First-principles data

Task: estimate the DFT (PBEsol) result for Ag2SbSn [R3m].
Answer: energy of formation 0.09 eV per atom

Q: What does optB88-vdW give for CrMn2Sn [F-43m] (remark: doubtful)?
A: The density of states within about 0.2 eV of the Fermi level is 1.464 states/eV per atom, the mean Fermi velocity is 1.550 10⁵ m/s, the spin polarisation near the Fermi level is -37.29 % and the largest spin moment on one atom is 2.703 μB.

Q: What does PET-MAD-S 1.6 (machine-learned potential) give for α-GeTe [R3m] (+1% biaxial strain in the (0001) plane)?
A: The energy relative to the unstrained cell is 1.302 meV/atom and the mean in-plane stress, positive in tension is 0.744 GPa.

Q: What does vdW-DF3-opt1 give for La4AlGa3 [Cm] (-2% biaxial strain in the (001) plane)?
A: The density of states within about 0.2 eV of the Fermi level is 0.989 states/eV per atom.

Task: estimate the mBEEF result for La2MgO6Si [I4/m].
Answer: volume 11.0 Å³ per atom

Task: estimate the r2SCAN meta-GGA result for C5Ge3Ti2 [R3m].
Answer: density 5.003 g/cm³, mean distance to the nearest neighbour 1.994 Å, lattice constant a 3.270 Å, lattice constant c 40.18 Å and mean distance from the Ge site to its 4 nearest neighbours 1.994 Å

Q: What does DFT-LDA give for Cl4InK2Rb [P2/m] (+0.75% (001) biaxial strain)?
A: The energy relative to the unstrained cell is 0.247 meV/atom and the mean in-plane stress, positive in tension is 0.176 GPa.

Q: What does PET-OMAD-S (machine-learned potential) give for Ca6S2Se3Te [C2/m]?
A: The energy of formation is -2.02 eV per atom.

Task: estimate the r2SCAN meta-GGA result for Pb4SiSn5 [R3m].
Answer: volume 36.2 Å³ per atom

Task: estimate the HSE06 hybrid DFT result for CoNiSi2Zr [I-4m2] (+2% [001] uniaxial strain, lateral dimensions fixed).
Answer: density of states within about 0.2 eV of the Fermi level 0.245 states/eV per atom, spin polarisation near the Fermi level 14.85 %, largest spin moment on one atom 1.552 μB, energy relative to the unstrained cell 4.777 meV/atom and uniaxial stress, positive in tension 5.505 GPa

Task: estimate the HSE06 hybrid DFT result for BaGe2Ir2La [P4mm] (remark: doubtful: it relaxed to a cell whose proportions differ from the given one's by over 8%; without LO-TO splitting).
Answer: top optical phonon 238 cm⁻¹

Q: What does MACE-MPA-0 (machine-learned potential) give for Gd3SSc [Pm-3m]?
A: The energy of formation is -0.59 eV per atom.

Q: What does HSE06 hybrid DFT give for ScTa3Zr2 [P-62m]?
A: The lowest optical phonon at the zone centre (negative if imaginary) is 49.05 cm⁻¹.

Task: estimate the DFT (PBEsol) result for wurtzite ZnTe [P63mc] (+1.2% biaxial strain in the (10-10) plane).
Answer: energy relative to the unstrained cell 2.338 meV/atom and mean in-plane stress, positive in tension 1.101 GPa

Q: What does r2SCAN meta-GGA give for AgInMn2Te4 [I-42m] (-1.5% (001) biaxial strain)?
A: The largest spin moment on one atom is 4.441 μB, the energy relative to the unstrained cell is 1.832 meV/atom and the mean in-plane stress, positive in tension is -0.602 GPa.

Q: What does HSE06 hybrid DFT give for Al6Ti2Y [P6/mmm]?
A: The energy of formation is -0.33 eV per atom.